Computed values

aqueous conversion of [Ge(C2H3O2)(C2H4O2)(OH)3] (trigonal bipyramidal, singlet, ligand bound by 2 carboxyl O, protonated at carboxyl O) to [Ge(C2H3O2)2(OH)2(H2O)2] (octahedral, singlet, ligand bound by 2 carboxyl O), balanced by liquid water; ligand, in any protonation state: acetate | PBE0-D3(BJ)/SMD//B3LYP-D4 with no outer waters (remark: not checked against measurements) | standard Gibbs energy change at 25 °C: 30.9 kJ/mol
gas-phase dissociation SiH2(OMe2) → SiH2 + Me2O | PBE0-D3(BJ)//ωB97X-D3(BJ) (remark: not checked against measurements) | bond dissociation energy at 0 K: 0.87 eV
B1 P1 [F-43m], perfect dislocation with an angle of 60° between Burgers vector and line direction, Burgers vector 1/2⟨110⟩, line along ⟨110⟩, glide plane (111), core structure: glide set, with a 5/7 ring and a single period, dipole array with cores 16 Å apart | r2SCAN (remark: not checked against measurements; the cell has little or no gap, so it may not be converged) | smallest bond angle (at the P core): 89 degrees | largest bond angle (at the P core): 136 degrees
gas-phase dissociation TaF4(SMe)⁻ → TaF4 + SMe⁻ | ωB97M-V//ωB97X-D3(BJ) (remark: not checked against measurements) | dissociation energy at 0 K: 2.85 eV
amorphous indium gallium zinc oxide with an atomic ratio of In:Ga:Zn = 2:1:2, Zn atom (bonded to 5 O; to 4 O without the defect; 2.43 Å from the defect) at interstitial H (charge -1; as a hydroxyl; nearest metals Zn at 2.4 Å, Zn at 2.4 Å, Zn at 2.6 Å, In at 2.9 Å and In at 3.0 Å) | LAK on r2SCAN geometries (remark: such values missed their lab check; a learned potential made the glass; it may ionize in a larger cell; metals trap two of the electrons, and in HSE06 such forms are almost never as stable as charge +1; includes a lasting rearrangement of the glass; the sign means little, as η is near 1) | quadrupole coupling C_Q of ⁶⁷Zn: 17.9 MHz
In1 P1, Ru dopant on an In site (Ru_In), μi = μi(pure element) for every species | r2SCAN+rVV10 with HSE06 band edges (remark: not checked against measurements) | formation energy with Fermi level in mid gap: 1.75 eV | most stable charge with Fermi level in mid gap: 1 e
gas-phase dissociative electron attachment e⁻ + InMe3(NMe3) → InMe2(NMe3) + CH3⁻ | ωB97M-V//ωB97X-D3(BJ) (remark: not checked against measurements) | thermochemical threshold energy at 0 K: 2.84 eV
TiN(100), initially unterminated, after 8.4 N/nm² were exchanged for 2 O each, surface unit cell of 0.71 nm² | RPBE//r2SCAN+rVV10 (remark: a rebuilt layer, which a real surface needn't reach) | work function: 3.45 eV | change in work function from the unmodified surface: 0.82 eV
C(CHCH3)CHCHCHCHCH ring adsorbed on Ru(0001) | rev-vdW-DF2 | shortest bond from adsorbate C to surface Ru: 2.16 Å | longest C-C bond length within the adsorbate: 1.51 Å
the reactant complex of the gas-phase reaction Ru(EtCp)(dmpd) + Si(OH)4 → Ru(OSi(OH)3)(dmpd) + EtCpH, singlet; second reactant: a molecular model of a silanol, in a model with no Si-H; surface modeled: silica; EtCpH: 1-ethylcyclopentadiene, dmpd: 2,4-dimethylpentadienyl | r2SCAN-D4//ωB97X-D3(BJ) (remark: not checked against measurements) | enthalpy at 298 K relative to the separated reactants: -38.1 kJ/mol
interstitial molecular O2 in amorphous indium gallium oxide (In:Ga = 1:5), site: beside a void, form at q = 0: triplet O2, metal bonds: none on either O | HSE06 (remark: a learned potential made the glass; not checked against measurements, and a related check on crystals missed; one site in one model; includes a lasting rearrangement of the glass) | effective correlation energy U: 0.37 eV
bare NiSi(010), in the setting Pnma, whose b is the shortest axis, O atom (in C2F3O; bonded to C, and to Si of the surface) of reacted CF3COOH (split into OH (on Si) and C2F3O (on Ni and Si)), coverage 0.89 per nm² | PBEsol ΔSCF on r2SCAN+rVV10 geometries (remark: its lab check passed, but had no case like this; the thin slab distorts; the surface is metastable, as it has a lower form; other products may be lower) | core-level O 1s binding energy (from the Fermi level, calibrated to one measured line): 531.46 eV
low-density a-InGaZnO4 model with ρ = 5.24 g·cm⁻³, O atom (bonded to 1 In, 1 Ga and 2 Zn; to 1 Ga and 2 Zn without the defect; 2.15 Å from the defect) at an O vacancy (charge 0; the missing O was bonded to 2 Ga and 1 Zn; nearest metals Ga at 1.5 Å, Ga at 1.6 Å, Zn at 1.9 Å, Zn at 3.1 Å and Ga at 3.7 Å) | r2SCAN (remark: such values missed their lab check; a learned potential made the glass) | quadrupole coupling C_Q of ¹⁷O: 3.18 MHz | field-gradient asymmetry η: 0.55
beta-Si3N4 [P63/m], As on N's site, on the N site with 3 Si neighbours at a mean 1.74 Å, net spin 1 μB at charge +1 and 0 μB at charge 0, in a metastable form at charge +1 | HSE06 + one-dimensional multiphonon theory (remark: one charge is never the lowest (negative U); such values missed their lab check badly, and real capture can be far faster) | direct multiphonon capture cross-section at 300 K (hole capture at charge 0): 4.6e-16 cm² | direct multiphonon capture cross-section at 150 K (hole capture at charge 0): 7e-16 cm² | direct multiphonon capture cross-section at 450 K (hole capture at charge 0): 3.4e-16 cm² | direct multiphonon capture coefficient at 300 K (hole capture at charge 0): 5.3e-09 cm³/s | activation energy of the capture cross-section near 300 K (hole capture at charge 0): -0.02 eV
Si(100)-2×1 surface saturated with H–Si–Si–OH dimers, all oriented the same way within a row, reacted HBr (split into Br (with no bond to the surface) and H (on O)), adsorption density 0.85 nm⁻² | r2SCAN on r2SCAN+rVV10 geometries (remark: other products may be lower) | shift of the vacuum level by the adsorbate (relative to the adsorbate-free surface): 0.49 eV
SiO2(0001) (α-quartz, 9.7 geminal silanols per nm² as prepared) after adsorption of HCl to a coverage of 2.8 per nm², removal of one surface atom as H2O(g), surface unit cell of 1.44 nm² | HSE06//r2SCAN+rVV10 (remark: not checked against measurements; an upper bound) | removal energy (at the easiest site found, with any ligands taken from the surface): 0.75 eV
aqueous [Cd(C2H3O2)(H2O)5]⁺, octahedral, singlet, ligand bound by 1 carboxyl O; ligand, in any protonation state: acetate | B3LYP-D4/C-PCM with 12 explicit outer waters | mean bond length from Cd to the ligand's carboxyl O: 2.317 Å | mean bond length from Cd to water: 2.356 Å | number of hydrogen bonds donated to the outer waters: 9 | number of hydrogen bonds accepted from the outer waters: 5
amorphous indium gallium zinc oxide with an atomic ratio of In:Ga:Zn = 1:2:1, O atom (bonded to 1 In and 2 Ga; 3.19 Å from the defect) at interstitial H (charge -1; as a hydroxyl; nearest metals Ga at 2.4 Å, In at 2.5 Å, Ga at 2.8 Å, Ga at 2.9 Å and In at 3.0 Å) | LAK on r2SCAN geometries (remark: such values missed their lab check; a learned potential made the glass; it may ionize in a larger cell; metals trap two of the electrons, and in HSE06 such forms are almost never as stable as charge +1; includes a lasting rearrangement of the glass) | quadrupole coupling C_Q of ¹⁷O: 5.65 MHz
the gas-phase reaction IrCl3 → IrCl2 + Cl | PBE0-D3(BJ) | Ir-Cl distance to the leaving ligand in the reactant: 2.174 Å | total Wiberg-Mayer bond order to the leaving ligand: 0.97 | relaxed force constant of the bond that breaks: 315 N/m | Bader charge on the leaving ligand in the reactant: -0.27 e | electronic dissociation energy to unrelaxed fragments: 273 kJ/mol
gaseous PH2(CF3), name: (trifluoromethyl)phosphine | PBE0-D3(BJ)//ωB97X-D3(BJ) (remark: not checked against measurements) | adiabatic ionization energy: 10.07 eV
isolated neutral Rh–Te atom pair, for the lowest-energy unrestricted determinant found | scalar-relativistic ωB97M-V (remark: unlike r2SCAN's) | net number of unpaired spins (0.5 Å apart): 3 | net number of unpaired spins (1.5 Å apart): 3
O interstitial in a TiN(001)-electroded amorphous Ta2O5 stack with 5.2 extra O atoms per nm² of area, interface #2, 1.8 Å from the electrode's outermost atomic layer, 8.6×10¹³/cm² | LAK (remark: one site in one model; includes another atom's leaving its site) | number of Bader electrons that the electrode gains from the defect: -1.40 | Bader charge of the O atom: -1.07 e
the product complex of the gas-phase ligand exchange SiH2I2 + Al(CH3)3 → SiH2ICH3 + Al(CH3)2I, singlet | r2SCAN-D4//ωB97X-D3(BJ) (remark: not checked against measurements) | enthalpy at 298 K relative to the separated reactants: -125.9 kJ/mol
H⁻ + MoF⁺ ion-pair channel of gas-phase MoHF under electron impact | CCSD(T)//ωB97X-D3(BJ) (remark: not checked against measurements) | thermochemical threshold energy at 0 K: 9.85 eV
attack by the O atom of aqueous NH2OH on SnO2 (modeled by the Sn(OH)3-OSn(OH)3 cluster) with rupture of the Sn–O bond, 3 additional explicit waters, etchant concentration 1 mol/L, via initial coordination of the entering group to the metal | ωB97M-V/SMD//B3LYP-D4 (remark: this method missed its lab check; no saddle was found, so a constrained structure stands in for it; includes the metal's uptake of water; the metal may hold too few waters; forms with a further bridge, which can be much lower, were left out) | Gibbs energy of the fourth transition state relative to the separated reactants (Sn-O breaks, 25 °C): -46.9 kJ/mol
gaseous ZrClBr, name: bromochlorozirconium | ωB97M-V//ωB97X-D3(BJ) (remark: a ground state's spin is unsure) | Zr 5s share of the extra electron's orbital in the relaxed anion: 62 % | Zr 4d share of the extra electron's orbital in the relaxed anion: 36 % | root-mean-square radius of the extra electron's orbital in the relaxed anion: 2.2 Å
gaseous tetramethoxozirconium (Zr(OMe)4), C atom (bonded to 3 H and O; one of 4 alike), isolated gas-phase molecule | r2SCAN+rVV10 | shortest bond length C-H: 1.09 Å | longest bond length C-H: 1.10 Å | bond length C-O: 1.39 Å
amorphous gallium zinc oxide with an atomic Ga:Zn ratio of 1:2, interstitial H (charge 0; as a hydroxyl; nearest metals Ga at 2.4 Å, Zn at 2.5 Å, Ga at 2.6 Å, Zn at 2.7 Å and Zn at 2.8 Å) | r2SCAN (remark: not checked against measurements; a learned potential made the glass; this form is never the stable one in HSE06) | standard deviation of the whole ESR pattern from In, Ga and H hyperfine splittings: 68.7 mT | standard deviation of the whole ESR pattern from In, Ga and H hyperfine splittings (without the nucleus that adds most): 1.4 mT | participation ratio of the spin (as a share of a cell of about 160 atoms): 0.049
As1 Ga1, O-vacancy pair (O_As–V_Ga), charge -1, spin 1/2, about Cs symmetry, nucleus: As with 4 Ga at 2.45 to 2.47 Å, 4.16 Å from the atom with the most spin, mean of 2 alike, the higher in isotropic coupling's size of 2 such | DD-PBE0 on HSE06 geometries (remark: the isotropic part lacks core polarization) | isotropic ⁷⁵As hyperfine coupling a: 7.92 MHz | axial ⁷⁵As hyperfine coupling b (A∥ = a + 2b): 10.4 MHz
loss of one B atom from adsorbed BBB to the surface, forming B2* and B*, on Si-terminated WSi2(112) in the tetragonal phase | rev-vdW-DF2 (remark: this method missed its lab check; the surface itself rearranges; a lower path, on which other bonds change too, may exist; only an estimate, as no saddle converged) | activation barrier from the adsorbed reactant: 1.12 eV
a 4-layer stack of InSe in AbbA BccB AbbA BccB stacking, sites lettered from the bottom, anions in capitals | r2SCAN+rVV10 (remark: not checked against measurements) | interlayer binding energy (per interface): 14.89 meV/Å² | electrostatic potential step (vacuum above minus below): -0.9 mV | out-of-plane 2D polarization (positive upward): -0.008 pC/m
lone Ir ad-atom on Co(10-10) | r2SCAN+rVV10 (remark: this method missed its lab check on barriers) | hopping diffusion barrier in the second easiest direction: 1.429 eV | barrier for exchange with a surface atom: 0.822 eV